Simulation summary

- BiPdMg4 [C2/c, monoclinic], (001)-oriented surface, 7.9 Å film: r²SCAN+SOC calculated band-gap energy 0.0 eV
- Sr3As2 [Immm, orthorhombic], (100)-oriented surface, 9.1 Å film: r2SCAN meta-GGA calculated band-gap energy 0.0 eV
- Ni2Sc3Mg2 [Cmmm, orthorhombic], (110)-oriented surface, 10.8 Å film: vdW-DF-cx calculated band-gap energy 0.0 eV
- MgH2OCl2 [Pnma, orthorhombic]: v2-sregTM calculated band-gap energy 5.7 eV
- Zr2Zn3 [Cmcm]: r²SCAN+SOC calculated band-gap energy 0.0 eV
- AlZn2Pt5 [Pbam, orthorhombic], (100)-oriented surface, 8.1 Å film: HSE06 hybrid DFT calculated band-gap energy 0.0 eV
- Sc4SiSe3 [I4/mmm, tetragonal], (100)-oriented surface, 13.5 Å film: HSEsol calculated band-gap energy 0.0 eV
- Al3AgY4 [P4/mmm, tetragonal]: HSE06 hybrid DFT calculated band-gap energy 0.0 eV